We ran r²SCAN ΔSCF on r²SCAN+rVV10 geometries on a surface Hf atom (bonded to 6 O, and to O of the adsorbate; 2.0 Å below the adsorbate-free surface's top heavy atom) beside reacted acetylacetone (enol) (split into C5H7O2 (on Hf) and H (on O)) on bare amorphous HfO$_2$ substrate (coverage 0.84 per nm²) (remark: its lab check passed, but had no case like this; one small patch, and a learned potential made the glass; its calibration, in a metal, may not carry over; other products may be lower; less sure for a transition metal in a compound) and found that its Hf 4f7/2 binding energy (referenced to the vacuum level of the adsorbate-free surface, calibrated to one measured line) is 21.93 eV.